{"compound": "HfCrPt₆", "space_group": "P4/mmm", "method": "PBEsol", "unit-cell parameter a [angstrom]": 3.931, "lattice constant c [angstrom]": 7.855}
{"compound": "BeSnPAs", "space_group": "Cc", "system": "B-on-Be substitution (B_{Be}), 1 out of 8", "method": "r2SCAN", "unit-cell parameter a [angstrom]": 7.773, "b-axis length [angstrom]": 7.833, "lattice constant c [angstrom]": 6.666, "mean dopant-site bond length (CN = 4) [angstrom]": 2.070, "relative variation of the volume per atom [%]": -1.363}
{"compound": "huntite-type EuAl₃B₄O₁₂", "system": "N-on-O substitution (N_{O}) (site 2 of 3), 1 out of 24", "method": "PBEsol", "unit-cell parameter a [angstrom]": 9.357, "lattice constant c [angstrom]": 7.294, "mean dopant–nearest-neighbour distance [angstrom]": 1.431, "relative variation of the volume per atom [%]": 0.520}
{"compound": "Mg₂Sn₂PAs₃", "space_group": "C2", "system": "Bi-on-Sn substitution (Bi_{Sn}), 1 out of 8", "method": "r2SCAN", "unit-cell parameter a [angstrom]": 13.33, "b-axis length [angstrom]": 6.078, "lattice constant c [angstrom]": 6.035, "mean dopant-site bond length (CN = 4) [angstrom]": 2.766, "relative variation of the volume per atom [%]": 1.257}
{"compound": "Y2Sc2O", "space_group": "P4/mmm", "system": "Lu substituting for Sc (12-fold site), 1 in 12", "method": "r2SCAN", "unit-cell parameter a [angstrom]": 5.109, "lattice constant c [angstrom]": 4.221, "mean dopant-site bond length (CN = 12) [angstrom]": 3.429, "relative variation of the volume per atom [%]": 0.555}
{"compound": "MgIn7", "space_group": "Fm-3m", "method": "r2SCAN", "unit-cell parameter a [angstrom]": 9.317}
{"compound": "Sn₃Ge₃Si₂", "space_group": "Pm", "system": "Sb-on-Sn substitution (Sb_{Sn}) (next to 1 Ge, 1 Si and 2 Sn), 1 out of 12", "method": "r2SCAN", "unit-cell parameter a [angstrom]": 7.330, "b-axis length [angstrom]": 4.210, "lattice constant c [angstrom]": 14.02, "mean dopant-site bond length (CN = 4) [angstrom]": 2.702, "relative variation of the volume per atom [%]": 0.444}
{"compound": "Ta3Nb2VC6", "space_group": "P3m1", "system": "Ti substituting for Ta (site 2 of 3), 1 in 12", "method": "r2SCAN", "unit-cell parameter a [angstrom]": 3.130, "lattice constant c [angstrom]": 15.25, "mean dopant-site bond length (CN = 6) [angstrom]": 2.202, "relative variation of the volume per atom [%]": -0.321}
{"compound": "Sc₂Ir₆B", "space_group": "Fm-3m", "system": "Nb-on-Sc substitution (Nb_{Sc}), 1 out of 8", "method": "r2SCAN", "unit-cell parameter a [angstrom]": 8.005, "mean dopant-site bond length (CN = 12) [angstrom]": 2.795, "relative variation of the volume per atom [%]": -0.235}
{"compound": "Cu₉Zn₂Ge", "space_group": "P4/mmm", "system": "Al-on-Zn substitution (Al_{Zn}), 1 out of 8", "method": "r2SCAN", "unit-cell parameter a [angstrom]": 3.667, "lattice constant c [angstrom]": 10.77, "mean dopant-site bond length (CN = 12) [angstrom]": 2.572, "relative variation of the volume per atom [%]": 0.132}
{"compound": "Ti₁₀VSb₅", "space_group": "C2", "method": "r2SCAN", "unit-cell parameter a [angstrom]": 11.74, "b-axis length [angstrom]": 10.49, "lattice constant c [angstrom]": 5.284}
{"compound": "LaScNi₂Sn₂", "space_group": "P-3m1", "method": "r2SCAN", "unit-cell parameter a [angstrom]": 4.444, "lattice constant c [angstrom]": 7.345, "density [g/cm3]": 7.120, "nearest-neighbor distance averaged over all atoms [angstrom]": 2.753, "shortest nearest-neighbor distance [angstrom]": 2.584}
{"compound": "UCo₄B", "space_group": "P6/mmm", "system": "Hf-on-U substitution (Hf_{U}) (18-fold site), 1 out of 6", "method": "PBEsol", "remark": "doubtful", "unit-cell parameter a [angstrom]": 4.779, "lattice constant c [angstrom]": 6.855, "mean dopant-site bond length (CN = 18) [angstrom]": 2.773, "relative variation of the volume per atom [%]": -0.765}
{"compound": "CaLa2ThN4", "space_group": "I4/mmm", "method": "HSE06", "unit-cell parameter a [angstrom]": 5.136, "lattice constant c [angstrom]": 10.68, "density [g/cm3]": 7.144, "nearest-neighbor distance averaged over all atoms [angstrom]": 2.510, "shortest nearest-neighbor distance [angstrom]": 2.403}
{"compound": "wurtzite silicon carbide", "system": "Au-on-Si substitution (Au_{Si}), doped with 2.78% gold", "method": "r2SCAN", "unit-cell parameter a [angstrom]": 3.087, "lattice constant c [angstrom]": 5.073, "mean dopant-site bond length (CN = 4) [angstrom]": 2.128, "relative variation of the volume per atom [%]": 1.282}
{"compound": "FeSeF", "space_group": "P3m1", "method": "rev-vdW-DF2", "unit-cell parameter a [angstrom]": 3.164, "lattice constant c [angstrom]": 5.501, "density [g/cm3]": 5.354, "nearest-neighbor distance averaged over all atoms [angstrom]": 2.221, "average distance between Fe and its 3 nearest neighbours [angstrom]": 2.123}
{"compound": "Fr₂TlTaO₄", "space_group": "Imm2", "method": "r2SCAN", "unit-cell parameter a [angstrom]": 6.425, "b-axis length [angstrom]": 9.018, "lattice constant c [angstrom]": 7.097}
{"compound": "NiAl2O4", "space_group": "Imma", "method": "r2SCAN", "unit-cell parameter a [angstrom]": 5.614, "b-axis length [angstrom]": 5.727, "lattice constant c [angstrom]": 8.057}
{"compound": "nickel tantalate (NiTa₂O₆)", "space_group": "P4₂/mnm", "system": "Na-on-Ta substitution (Na_{Ta}), 1 out of 8", "method": "r2SCAN", "unit-cell parameter a [angstrom]": 4.679, "lattice constant c [angstrom]": 9.067, "mean dopant-site bond length (CN = 6) [angstrom]": 2.207, "relative variation of the volume per atom [%]": -2.263}
{"compound": "Mg2Pd9Au", "space_group": "P4/mmm", "system": "Ga substituting for Au, 1 in 4", "method": "r2SCAN", "unit-cell parameter a [angstrom]": 3.923, "lattice constant c [angstrom]": 11.87, "mean dopant-site bond length (CN = 12) [angstrom]": 2.756, "relative variation of the volume per atom [%]": -0.401}
{"compound": "trinickel silicide (Ni₃Si)", "space_group": "Pm-3m", "system": "Mg-on-Si substitution (Mg_{Si}), 1 out of 8", "method": "PBEsol", "unit-cell parameter a [angstrom]": 3.476, "mean dopant-site bond length (CN = 12) [angstrom]": 2.518, "relative variation of the volume per atom [%]": 1.319}
{"compound": "IGZO (InGaZnO₄)", "space_group": "R3m", "system": "Cd-on-In substitution (Cd_{In}), 1 out of 4", "method": "r2SCAN", "unit-cell parameter a [angstrom]": 3.318, "lattice constant c [angstrom]": 25.77, "mean dopant-site bond length (CN = 6) [angstrom]": 2.264, "relative variation of the volume per atom [%]": 0.501}
{"compound": "Ti₅Sn₃", "space_group": "P6₃/mcm", "system": "Sb-on-Sn substitution (Sb_{Sn}), 1 out of 12", "method": "r2SCAN", "unit-cell parameter a [angstrom]": 8.041, "lattice constant c [angstrom]": 5.424, "mean dopant-site bond length (CN = 11) [angstrom]": 2.916, "relative variation of the volume per atom [%]": -0.066}
{"compound": "Cs₂Cd₂OSe₂", "space_group": "C2/m", "method": "HSE06", "unit-cell parameter a [angstrom]": 13.43, "b-axis length [angstrom]": 4.390, "lattice constant c [angstrom]": 8.348, "density [g/cm3]": 5.247, "nearest-neighbor distance averaged over all atoms [angstrom]": 2.575, "conventional unit cell angle β [°]": 121.3}